DFT results

S diffusion along the coincidence interface of Cu(111) with Ta-terminated trigonal Ta2N(0001), matched at 13:9 surface cells, rotated by 13.9°, Ta2N strained by -1.2% and -1.2%
functional: DFT-PBEsol
remark: the same calculation in r2SCAN missed its lab check; an idealized interface
migration barrier of the S_Cu–V_Cu complex in the [$\bar{1}$01] direction: 1.62 eV
migration barrier of the S_Cu–V_Cu complex in the [1$\bar{2}$1] direction: 1.62 eV